Calculated properties

When Sc on Ga's site next to interstitial F in wurtzite GaN (P63mc) (charge 0, spin 1/2, about Cs symmetry, nucleus: Ga with 4 N at 1.95 Å, 1.95 Å from the atom with the most spin, mean of 2 alike) is calculated with DD-PBE0 on HSE06 geometries (remark: this charge is never the stable one; the isotropic part lacks core polarization), the ⁶⁹Ga isotropic hyperfine coupling is -72.2 MHz and the dipolar hyperfine coupling T(⁶⁹Ga) (A∥ = A_iso + 2T) is -1.73 MHz.